Formula & Case & Functional & Remark & Result \\
\hline
amorphous SiO₂ with 4.1 × 10¹⁴ Si-CH₃ groups/cm² & etch step (*O)3Si(CH3) + HF(g) + H2O(g) → (*O)2SiF(CH3) + *OH + H2O(g) (HF breaking the Si-O back bond, with H2O as the proton's relay), at the Si atom initially coordinated to three O at 1.62, 1.64 and 1.67 Å and one C at 1.85 Å, breaking the 1.62 Å bond, 1.45 nm² supercell & r2SCAN+rVV10 & this method missed its lab check on barriers; may include the release of crowding strain; one patch of a glass that a learned potential made; one site of one small amorphous model & activation barrier (from the adsorbed state) 0.84 eV; transition-state energy (relative to the separated reactants) -0.25 eV; reverse barrier (from the adsorbed products) 0.54 eV \\
H-passivated Si(100)-2×1 with each dimer atom bonded to one H & reaction Si-H* + PCl3 → Si-Cl* + PHCl2, 1.18 nm² surface unit cell & r2SCAN+rVV10 & this method missed its lab check on barriers & activation barrier (from the adsorbed state) 1.25 eV; transition-state energy (relative to the separated reactants) 0.93 eV \\